Computed values

HSE06 run on LaYPd2 (P4/mmm, no. 123) finished: calculated band-gap energy = 0.00 eV
LDA run on germanium ditelluride (P-3m1, no. 164) finished: mean atomic volume = 26.6 Å³/atom
PBEsol run on Sr3Sc4O9 (R-3m) finished: Debye temperature from elastic wave velocities = 516.6 K
N12 run on NiAlGe (F-43m, no. 216), at 16 gigapascals finished: DOS within ~0.2 eV of E_F = 0.296 states/eV per atom, mean Fermi speed = 9.880 10⁵ m/s
HSE06 run on GeSi9C2 (Pmm2), +0.8% uniaxial strain along [100] finished: mean atomic volume = 16.5 Å³/atom
HSE06 run on Ca2CdH6 (Fm-3m, no. 225) finished: calculated band-gap energy = 1.30 eV
r²SCAN run on ordered MgSe0.5Te0.5 (P3m1, no. 156), at 6 gigapascals finished: calculated band-gap energy = 2.68 eV
r²SCAN+D3(BJ)-ATM run on Sr2PdPtBi2 (Pc) finished: DOS within ~0.4 eV of E_F = 0.411 states/eV per atom